crystal; case; method; closest C···Mo contact, C of the molecule to Mo of the surface [Å]; closest N···Mo contact, N of the molecule to Mo of the surface [Å]; increase in d(C-C) over its gas-phase value for the adsorbed molecule's most stretched C-C bond [%]; q_Bader of the adsorbed molecule [e]
clean (110) surface of molybdenum; p-toluidine adsorbed, in-plane cell area 1.12 nm²; r2SCAN+rVV10; 2.19; 2.30; 6; -1.03